crystal & space group & system & method & result \\
\hline
Ba$_8$Sr$_6$Ir & R$\bar{3}$ & $\mathrm{K_{Ba}}$ (12-fold site), substitution level 1/16 & optB88-vdW & mean density of states in a window of roughly ±0.4 eV centred on E$_F$ 0.956 states/eV per atom \\
W$_3$VS$_7$Se & P3m1 & - & HSE06+D3(BJ) & mean density of states in a window of roughly ±0.4 eV centred on E$_F$ 0.059 states/eV per atom; DOS spin polarization near E$_F$ 13.57 %; max. atomic spin moment m$_s$ 1.113 μ_B \\